First-principles data

Calculations on La2RuAu (space group P2/m) with r2SCAN yield an electrons per atom (filled shells, La 5d) of 2.2, a band centre from the Fermi level (filled shells, La 5d) of -2.32 eV, an electrons per atom (filled shells, La 4f) of 0.2, a band centre from the Fermi level (filled shells, La 4f) of -1.75 eV, an electrons per atom (filled shells, Ru 4d) of 7.4 and a band centre from the Fermi level (filled shells, Ru 4d) of -1.83 eV.